Simulation summary

| formula | case | functional | remark | result |
|---|---|---|---|---|
| hydroxylated α-cristobalite SiO$_{2}$(101) (single silanols, 4.9 OH/nm²) | reaction O-ZrI3* + NH3 → O-ZrI2(NH2)* + HI (co-reactant's ligand exchange; following O-H* + ZrI4 → O-ZrI3* + HI; the grafted Zr is bonded to one O and one OH of the surface), simulation cell of area 1.63 nm² | r2SCAN+rVV10 | - | ΔZPE‡ relative to the adsorbed pre-reaction complex -0.29 eV; zero-point vibrational energy (ZPVE) correction to the transition state energy with respect to the isolated reactants -0.17 eV; ZPE contribution to the adsorption energy of the intact reactant 0.12 eV; ZPE(separated products) − ZPE(separated reactants) -0.12 eV |
| bromine-passivated Ge(100)-2×1 surface with one bromine atom on each dimer atom | etch step H(g) → H (on the site's neighbour Ge), with the surface's Ge-Ge parted (the first reaction of H• near the Ge-Ge back bond of (*Ge)2(*GeBr)GeBr), in-plane cell area of 1.28 nm² | r2SCAN+rVV10 | the saddle may be that of another motion | vibrational zero-point correction to ΔE‡ with respect to the pre-reaction adsorption complex 0.01 eV; zero-point correction to the barrier measured from the separated reactants 0.04 eV |
| fluorinated α-Al$_{2}$O$_{3}$(1$\bar{1}$02) with 8.2 terminal F and 8.2 μ-F per nm² | etch step *AlF + *O + HF(g) + HF(g) → *AlF-F + *O-H + HF(g), where F is shared with Al (HF splitting its H-F bond over AlF and O, with a second HF as the proton's relay), at a site with one Al that starts bonded to O at 1.83, O at 1.85, O at 1.88, O at 1.94, O at 2.00 and F at 1.93 Å, 1.22 nm² cell | r2SCAN+rVV10 | the saddle covers only a later part of the step; the surface is metastable, as it has a lower form | vibrational zero-point correction to ΔE‡ with respect to the pre-reaction adsorption complex 0.09 eV; zero-point correction to the barrier measured from the separated reactants 0.22 eV |
| β-ZrF$_{4}$(100) surface | ligand transfer F* + TiCl4 → Cl* + TiFCl3, which hands Cl to a top Zr atom (originally bonded to 6 F; already with 2 Cl in place of as many F), cell area 1.54 nm² | r2SCAN+rVV10 | other bonds change too; the saddle may be that of another motion | change in zero-point energy from the adsorbed state to the transition state -0.01 eV; ΔZPE‡ (separated reactants → TS) 0.03 eV |
| hydroxylated anatase-phase TiO$_{2}$ (001), terminal OH site density 4.7 per nm² | reaction O-H* + O-TiI3* → (O)2TiI2* + HI (later ligand exchange; following O-H* + TiI4 → O-TiI3* + HI; the grafted Ti is bonded to one O and one OH of the surface), surface supercell of 1.28 nm² | r2SCAN+rVV10 | - | zero-point energy difference between transition state and initial state -0.08 eV; zero-point correction to ΔE$_{rxn}$, to the separated products -0.16 eV |
| amorphous Si$_{3}$N$_{4}$ slab bearing 4.3 NH$_{2}$ and 4.3 NH per square nanometer of surface | etch step (*N)3Si(NH2) + HF(g) + HF(g) → (*N)3SiF + HF(g) + NH3(g) (HF replacing NH2, with a second HF as the proton's relay), initial d(Si-N) = 1.72, 1.75, 1.77, 1.77 Å at the reacting Si, 1.72 Å bond broken, cell area 1.16 nm² | r2SCAN+rVV10 | a proton is already shared or passed in the adsorbed state; one patch of a glass that a learned potential made; one site of one small amorphous model; the saddle covers only a later part of the step; the surface is metastable, as it has a lower form | vibrational zero-point correction to ΔE‡ with respect to the pre-reaction adsorption complex 0.01 eV |
| sphalerite-type ZnS(110), clean surface | etch step *ZnBr + HBr(g) → *ZnBr-Br + H (on 1 S), where Br is shared with Zn (HBr splitting its H-Br bond; once the site has reacted with 1 HBr), cell area 1.22 nm² | r2SCAN+rVV10 | the saddle covers only a later part of the step | ΔZPE from the path's initial state to the transition state 0.02 eV; ΔZPE‡ (separated reactants → TS) 0.09 eV |
| bare W(110) facet | reaction F* + SiF3* → SiF4 (ligand's removal by a reducing agent's fragment; following SiF4 → SiF3* + F*; the grafted Si is bonded to three W of the surface), surface supercell of 1.13 nm² | r2SCAN+rVV10 | the saddle covers only part of the step | zero-point energy difference between transition state and initial state -0.01 eV |
| fivefold site on the (100) surface of ScF$_{3}$ | ligand transfer F* + SiCl4 → Cl* + SiFCl3, which hands Cl to a top Sc atom (originally bonded to 5 F), cell area 1.62 nm² | r2SCAN+rVV10 | - | change in zero-point energy from the adsorbed state to the transition state 0.00 eV; ΔZPE‡ (separated reactants → TS) 0.02 eV; ZPVE correction to the adsorption energy before reaction 0.02 eV; ΔE$_{ZPE}$ for the reaction, from isolated reactants to isolated products 0.02 eV |
| bare GaN(10-10) | etch step *GaCl + Cl2(g) → *GaCl-Cl + Cl (on 1 N), where Cl is shared with Ga (Cl2 splitting its Cl-Cl bond; once the site has reacted with 1 Cl2), 0.99 nm² cell | r2SCAN+rVV10 | the saddle covers only a later part of the step | ΔZPE from the path's initial state to the transition state -0.01 eV; ΔZPE‡ (separated reactants → TS) 0.02 eV |
| m-ZrO$_{2}$($\bar{1}$11) carrying 2.3 terminal OH/nm², 2.3 bridging OH/nm² and 2.3 H$_{2}$O/nm² | reaction O-H* + SiH2(NEt2)2 → O-SiH2(NEt2)* + HNEt2 (first ligand exchange), surface supercell of 1.33 nm² | r2SCAN+rVV10 | the saddle covers only part of the step | zero-point correction to the activation barrier from an intermediate -0.04 eV; difference in zero-point energy between the transition state and the separated reactants 0.05 eV |
| Co(0001) with 1.2 F per nm² on its terrace | etch step *CoF + *F → CoF2(g) (the Co is an adatom, and takes F from the terrace), 0.84 nm² cell | r2SCAN+rVV10 | - | ΔZPE from the path's initial state to the transition state -0.02 eV |
| clean GaAs(001) with α-type c(4×4) reconstruction | reaction Si2H6(g) → SiH3* + SiH3* (dissociative adsorption; SiH3 goes to the Ga atom and SiH3 to the As atom) at the two atoms of one dimer (bare Ga and bare As), dimer located midway along its block, lateral cell area 1.28 nm² | r2SCAN+rVV10 | - | ΔE$_{ZPE}$ of the intrinsic activation barrier (adsorbed state → TS) -0.01 eV; difference in zero-point energy between the transition state and the separated reactants 0.02 eV; change in zero-point energy on adsorption, before reaction 0.03 eV; difference in zero-point energy between the product and the separated reactants (product minus reactants) 0.02 eV |
| H-covered AlN(000-1) | reaction Mg(C5H5)2(g) + H* → MgC5H5* + C5H6(g) (exchange with a surface group; the molecule's C atom bonds to the surface group's H atom, and the rest of the molecule stays on the surface) at a surface N atom, H on three top atoms in four, 1.00 nm² cell | r2SCAN+rVV10 | crowded by its periodic images | ΔE$_{ZPE}$ of the intrinsic activation barrier (adsorbed state → TS) -0.13 eV; difference in zero-point energy between the transition state and the separated reactants -0.15 eV |
| MgO(100) surface without adsorbates | reaction AlMe3 → AlMe2* + Me* (dissociative adsorption), surface supercell of 1.41 nm² | r2SCAN+rVV10 | - | ΔE$_{ZPE}$ of the intrinsic activation barrier (adsorbed state → TS) -0.06 eV; difference in zero-point energy between the transition state and the separated reactants -0.04 eV; change in zero-point energy on adsorption, before reaction 0.02 eV; difference in zero-point energy between the product and the separated reactants (product minus reactants) -0.03 eV |
| GaF$_{3}$(01$\bar{1}$2) plus one GaF$_{3}$ unit | ligand transfer F* + AlCl(CH3)2 → CH3* + AlFCl(CH3), which hands CH3 to the added Ga atom (originally bonded to 6 F), cell area 2.01 nm² | r2SCAN+rVV10 | - | change in zero-point energy from the adsorbed state to the transition state -0.01 eV; ΔZPE‡ (separated reactants → TS) 0.04 eV; ZPVE correction to the adsorption energy before reaction 0.05 eV; ΔE$_{ZPE}$ for the reaction, from isolated reactants to isolated products 0.03 eV |
| hydroxylated wurtzite ZnO(0001), with 5.6 bridging OH per nm² | reaction O-Sn(NMe2)3* + H2O → O-Sn(NMe2)2(OH)* + HNMe2 (co-reactant's ligand exchange; following O-H* + Sn(NMe2)4 → O-Sn(NMe2)3* + HNMe2; the grafted Sn is bonded to one O and one OH of the surface), 1.08 nm² cell | r2SCAN+rVV10 | the polar slab has an unscreened field | ΔE$_{ZPE}$ of the intrinsic activation barrier (adsorbed state → TS) -0.13 eV; difference in zero-point energy between the transition state and the separated reactants 0.00 eV; change in zero-point energy on adsorption, before reaction 0.13 eV; change in zero-point energy from the separated reactants to the separated products 0.12 eV |
| bare monoclinic-phase HfO$_{2}$($\bar{1}$11) | reaction Si2H6 → SiH3* + SiH3* (dissociative adsorption), simulation cell of area 1.31 nm² | r2SCAN+rVV10 | - | ΔZPE‡ relative to the adsorbed pre-reaction complex -0.03 eV; zero-point vibrational energy (ZPVE) correction to the transition state energy with respect to the isolated reactants 0.05 eV; ZPE contribution to the adsorption energy of the intact reactant 0.08 eV; ZPE(product) − ZPE(separated reactants) 0.07 eV |
| Si(110):H (1 H per top Si) | etch step (*Si)(*SiH)Si(OH)2 + HF(g) → (*SiH)SiF(OH)2 + *SiH (HF breaking the Si-Si back bond; once the site has reacted with 1 H2O), in-plane cell area of 1.25 nm² | r2SCAN+rVV10 | - | vibrational zero-point correction to ΔE‡ with respect to the pre-reaction adsorption complex -0.10 eV; zero-point correction to the barrier measured from the separated reactants -0.01 eV; change in zero-point energy upon adsorption, before reaction 0.09 eV; ΔE$_{ZPE}$ for forming the product from the separated reactants 0.02 eV |
| Si0.5Ge0.5(100)-(2×1), with one Cl on each dimer atom | etch step (*Si)2(*SiCl)GeCl + HCl(g) → (*Si)(*SiCl)GeCl2 + *SiH (HCl breaking the Ge-Si back bond), at the Ge that starts bonded to Cl at 2.16, Si at 2.40, Si at 2.41 and Si at 2.46 Å, whose 2.41 Å bond breaks, 1.22 nm² cell | r2SCAN+rVV10 | one random arrangement of the alloy | vibrational zero-point correction to ΔE‡ with respect to the pre-reaction adsorption complex -0.09 eV; zero-point correction to the barrier measured from the separated reactants -0.06 eV; change in zero-point energy upon adsorption, before reaction 0.02 eV; ΔE$_{ZPE}$ for forming the product from the separated reactants 0.06 eV |
| hydroxylated rutile SnO2(110), with 4.7 terminal OH and 4.7 bridging OH per nm² | reaction OH* + N2H4 → NHNH2* + H2O (surface group's replacement), 1.29 nm² cell | r2SCAN+rVV10 | charge probably enters the slab's conduction band, so it's sensitive to the k-mesh and method; sensitive to the slab's thickness | ΔE$_{ZPE}$ of the intrinsic activation barrier (adsorbed state → TS) -0.10 eV; difference in zero-point energy between the transition state and the separated reactants -0.01 eV |
| bare Cu2O(111) | etch step *Cu + *OH + HBr(g) → *Cu-Br + H2O(g) (HBr turning OH into H2O; once the site has reacted with 1 HBr), 1.24 nm² cell | r2SCAN+rVV10 | the saddle covers only a later part of the step; the surface is metastable, as it has a lower form | vibrational zero-point correction to ΔE‡ with respect to the pre-reaction adsorption complex -0.01 eV; zero-point correction to the barrier measured from the separated reactants -0.01 eV |
| otherwise H-covered diamond(111) | reaction NH2* → NH* + H* (decomposition of an adsorbed fragment; the group's H moves to a surface C atom that is two bonds from its site) at two neighbouring top atoms (C-NH2 and bare C), 0.88 nm² cell | r2SCAN+rVV10 | - | ZPE correction to the forward activation energy -0.16 eV; zero-point correction to the reaction energy -0.06 eV |
| otherwise clean InN(10$\bar{1}$0) surface | reaction NH3(g) + H* → NH2* + H2(g) (exchange with a surface group; the molecule's H atom bonds to the surface group's H atom, and the rest of the molecule stays on the surface) at a surface In atom, surface supercell of 1.61 nm² | r2SCAN+rVV10 | - | ΔE$_{ZPE}$ of the intrinsic activation barrier (adsorbed state → TS) -0.13 eV; difference in zero-point energy between the transition state and the separated reactants -0.03 eV; change in zero-point energy on adsorption, before reaction 0.10 eV; change in zero-point energy from the separated reactants to the separated products -0.12 eV |